We ran r2SCAN+rVV10 on MgZn2Te3 (Cc) and found that its r2SCAN phonon thermal conductivity in the a direction at room temperature from Boltzmann transport theory is 12.16 W/m·K, its lattice thermal cond. κ_latt ∥ b (T = 300 K, r2SCAN, Boltzmann eq.) is 11.14 W/m·K, its lattice contribution to the c-axis thermal conductivity at room temperature from Boltzmann transport theory at the r2SCAN level is 12.08 W/m·K, its mean free path above which phonons carry half of the heat at room temperature (Boltzmann transport, r²SCAN) is 355.8 nm, its average LTC at room temperature excluding isotope scattering, from r2SCAN Boltzmann transport calculations is 11.99 W/m·K and its four-phonon scattering rate of heat-carrying phonons normalized to their total rate at room temperature (Boltzmann equation, r2SCAN functional) is 21.5 %.